DFT results

Calculations on Sc$_2$SeTe$_2$ (space group R$\bar{3}$m) with r²SCAN yield a calculated E$_g$ (direct) of 1.305 eV.